Computed values

With HSE06, we obtain for La replacing Hf ($\mathrm{La_{Hf}}$) in ordered Hf$_{0.5}$Zr$_{0.5}$O$_{2}$ (Pc) (N↑ − N↓ equivalent to 1 μB at q = 0 and 0 μB at q = -1) (remark: the same atoms are lower as another defect) a transition level above valence band (0/-1) of 0.75 eV and a transition level below conduction band (0/-1) of 4.87 eV.

With HSE06, we obtain for an O vacancy with added N near the interface of amorphous SiO2 on amorphous InGaZnO4 (1.2 Å into the amorphous InGaZnO4 from interface 2) (remark: one site in one model; the glass itself may hold the carrier; the defect moves or rebonds away from this site; an unsure charge correction; this method missed its lab check) a transition level above valence band of amorphous InGaZnO4 (+4/-1) of 1.76 eV.

Calculations on Hf replacing Zr ($\mathrm{Hf_{Zr}}$) in tetragonal ZrO$_{2}$ with HSE06 (remark: this charge state isn't settled) yield a distance from the Hf atom to its nearest neighbour, O (charge +2) of 2.01 Å and a displacement of the Hf atom from the lattice site (charge +2) of 0.29 Å.

Calculations on CH3OH adsorbed on Ir(111) precovered with 2.5 Me-amd per nm² (1.61 nm² cell, Me-amd: N,N'-dimethylacetamidinate) with rev-vdW-DF2 (remark: this method missed its lab check on clean surfaces; the clean surface's cell may differ in width; it binds differently on the clean surface) yield a change in adsorption energy from the clean surface (positive if weaker) of 0.01 eV.

With harmonic transition-state theory on optB88-vdW//rev-vdW-DF2, we obtain for the reaction AlH3(N(CH3)3)* → AlH2(N(CH3)3)* + H* on Al/Rh-terminated RhAl(110) precovered with 5.9 Cl per nm² (surface cell area 1.01 nm²) (remark: the same calculation in rev-vdW-DF2 missed its lab check on clean surfaces' barriers; the layer rearranges into a higher form than its reference, and a lower one may exist; may be too fast, as any rise to the separated fragments isn't counted) a log10 of the forward rate constant in s⁻¹ (200 °C) of 11.7, a log10 of the forward rate constant in s⁻¹ (300 °C) of 12.0, a log10 of the forward rate constant in s⁻¹ (400 °C) of 12.2 and a log10 of the reaction probability per collision from the gas (300 °C, if the layer doesn't block it) of 0.0.

With r2SCAN+rVV10, we obtain for a bilayer of SnSSe (Se-Sn-S from the bottom) on SnSSe (S-Sn-Se from the bottom) in AbC AbC stacking (sites lettered from the bottom, anions in capitals) (remark: not checked against measurements) a valence band maximum relative to the vacuum above (at 0.12 of the way from Γ to M) of -6.634 eV, a share of the valence band maximum on layer 1 from the bottom of 50 %, a share of the valence band maximum on layer 2 from the bottom of 50 %, a conduction band minimum relative to the vacuum above (at M) of -5.415 eV, a share of the conduction band minimum on layer 1 from the bottom of 50 % and a share of the conduction band minimum on layer 2 from the bottom of 50 %.

Calculations on the Zr–vacancy complex ($\mathrm{Zr_{La}}$–$\mathrm{Va_{O}}$) in hexagonal La$_{2}$O$_{3}$ (lowest formation energy configuration for each q) with HSE06 (remark: the supercell may bias an open shell's anisotropy; not checked against measurements) yield a transition level above the valence band top at a hydrostatic volume change of -1.5% (+3/+2) of 3.936 eV, a transition level above the valence band top at a hydrostatic volume change of +1.5% (+3/+2) of 4.053 eV, a transition level above the valence band top at -2% biaxial strain in the (001) plane (+3/+2) of 3.824 eV, a transition level above the valence band top at -1% strain under uniaxial stress along [100] in the most favourable orientation (+3/+2) of 3.954 eV and a transition level above the valence band top at +1% strain under uniaxial stress along [100] in the most favourable orientation (+3/+2) of 3.993 eV.

With RPBE//rev-vdW-DF2, we obtain for the reaction MoH2Cp2* → MoH2(cyclo[CCHCHCHCH])(Cp)* + H* on Mo/N-terminated β-Mo2N(001) (remark: an adsorbate's ring lies on the surface, and has nearly left its metal; it probably has a faster way to split) an activation barrier from the adsorbed reactant of 0.65 eV.